First-principles data

When CaInAsSe [R3m] is calculated with GGA-PBEsol (remark: without LO-TO splitting), the highest optical phonon frequency at Γ is 220 cm^-1. When Co4Ga3Ge [P4/mmm] is calculated with PET-OMat-S (machine-learned potential) (remark: without LO-TO splitting), the highest optical phonon frequency at Γ is 233 cm^-1. When MgAg2SiTe4 [I-42m] is calculated with PET-OMAD-S (machine-learned potential) (remark: without LO-TO splitting), the highest optical phonon frequency at Γ is 346 cm^-1. When MgCd3Zn2Te6 [P3m1] is calculated with PET-OMAD-S+D3(BJ) (machine-learned potential) (remark: without LO-TO splitting), the highest optical phonon frequency at Γ is 285 cm^-1.